Calculated properties

a Si vacancy near the interface of HfO2/SiO2 on Si(001), 3.0 Å into the Si from interface 1, the upper (001) face of Si against SiO2, at a site bonded to 4 Si | DFT-HSE06 (remark: one site in one model; this method missed its lab check) | A_iso(29Si) of the atom with the highest spin population, q = -1: -318.3 MHz